We ran r2SCAN meta-GGA on Ni₄Hg₄OF₁₃ [F4̄3m] and found that its density is 7.58 g/cm³, its energy above competing phases is 38 meV/atom, its cohesive energy is 3.40 eV/atom and its states at Fermi level is 0.11 per eV per atom. We ran r2SCAN meta-GGA on HgSi₂O₅ [P4/ncc] and found that its density is 4.05 g/cm³, its energy above competing phases is 74 meV/atom and its cohesive energy is 5.29 eV/atom. We ran r2SCAN meta-GGA on CaRb₄O₃ [Cc] and found that its density is 3.99 g/cm³, its energy above competing phases is 63 meV/atom and its cohesive energy is 3.24 eV/atom. When Y3CS [C2/m] is calculated with DFT (PBEsol), the density is 4.76 g/cm³, the energy above competing phases is -2 meV/atom and the states at Fermi level is 0.49 per eV per atom. We ran r2SCAN+rVV10 on ordered Mg₀.₇₅Hg₀.₂₅Po [Pmn2₁] and found that its density is 6.25 g/cm³, its energy above competing phases is 24 meV/atom and its cohesive energy is 2.53 eV/atom. When MnPaGe [C2/m] is calculated with r2SCAN meta-GGA, the density is 11.05 g/cm³, the energy above competing phases is 29 meV/atom, the cohesive energy is 4.87 eV/atom and the states at Fermi level is 0.39 per eV per atom. We ran r2SCAN meta-GGA on CrZn₃N₄ [Pmn2₁] and found that its density is 5.60 g/cm³, its energy above competing phases is -36 meV/atom and its cohesive energy is 3.65 eV/atom. When Ti₇Si₄N₁₃ [R3̄m] is calculated with r2SCAN meta-GGA, the density is 4.34 g/cm³, the energy above competing phases is 66 meV/atom, the cohesive energy is 6.33 eV/atom and the states at Fermi level is 0.24 per eV per atom. When A15 Mo3Si [Pm-3n] is calculated with r2SCAN meta-GGA, the density is 9.00 g/cm³, the cohesive energy is 5.72 eV/atom and the states at Fermi level is 0.437 per eV per atom. In the lab, Mo3Si (Pm-3n) shows a density of 8.97 g/cm³ (cubic, theoretical density). We ran r2SCAN+rVV10 on PdBi3 [Im-3] and found that its density is 10.26 g/cm³, its energy above competing phases is 38 meV/atom, its cohesive energy is 3.15 eV/atom and its states at Fermi level is 0.51 per eV per atom. We ran r2SCAN meta-GGA on GaZnScGe [Pmmm] and found that its density is 6.24 g/cm³, its cohesive energy is 3.49 eV/atom and its states at Fermi level is 0.402 per eV per atom. When Mn₆Cu₂LiTe₉ [Imm2] is calculated with r2SCAN meta-GGA, the density is 5.02 g/cm³, the energy above competing phases is 68 meV/atom, the cohesive energy is 3.19 eV/atom and the states at Fermi level is 0.35 per eV per atom. We ran r2SCAN meta-GGA on NaGeSi₅ [Pnma] and found that its density is 2.88 g/cm³, its energy above competing phases is 105 meV/atom, its cohesive energy is 4.00 eV/atom and its states at Fermi level is 0.27 per eV per atom. When CuNiCoFe [Pmmm] is calculated with r2SCAN meta-GGA, the density is 8.81 g/cm³, the energy above competing phases is 134 meV/atom, the cohesive energy is 4.46 eV/atom and the states at Fermi level is 0.59 per eV per atom. When NiCoP₆ [C2/m] is calculated with r2SCAN meta-GGA, the density is 4.34 g/cm³, the energy above competing phases is 16 meV/atom, the cohesive energy is 4.12 eV/atom and the states at Fermi level is 0.46 per eV per atom. We ran r2SCAN meta-GGA on half-Heusler RhThSb and found that its density is 10.07 g/cm³, its energy above competing phases is -118 meV/atom and its cohesive energy is 5.82 eV/atom.